Calculated properties

Within HSE, HgGa2SeTe3 [P1] is found to have a calculated density of 6.103 g/cm3, a mean nearest-neighbour distance of 2.566 Å, a cell length a of 6.103 Å, a unit-cell edge length b of 6.146 Å, a c-axis lattice parameter of 7.198 Å and an average nearest-neighbor distance at the 4-coordinate Ga site of 2.589 Å.
LiCuAl2O4 [R-3m] (1 + 1 superlattice) was studied in HSE, where its calculated density equals 3.983 g/cm3, its mean nearest-neighbour distance equals 1.832 Å, its cell length a equals 2.858 Å, its c-axis lattice parameter equals 33.32 Å, its mean bond length at the Cu site for 2-fold coordination equals 1.866 Å and its mean bond length at the Li site for 2-fold coordination equals 1.747 Å.
Within r²SCAN, Mo<sub>3</sub>N<sub>4</sub>V [P-3m1, No. 164] is found to have a calculated density of 8.484 g/cm3, a mean nearest-neighbour distance of 2.131 Å, a cell length a of 2.831 Å, a c-axis lattice parameter of 11.13 Å and an average nearest-neighbor distance at the 6-coordinate V site of 2.099 Å.
Ge<sub>2</sub>SeSn<sub>2</sub>Te<sub>7</sub> [P1, No. 1] was studied in GGA-PBEsol, where its calculated density equals 5.634 g/cm3, its mean nearest-neighbour distance equals 2.592 Å, its cell length a equals 5.937 Å, its unit-cell edge length b equals 5.970 Å, its c-axis lattice parameter equals 11.27 Å and its mean bond length at the Se site for 2-fold coordination equals 2.482 Å.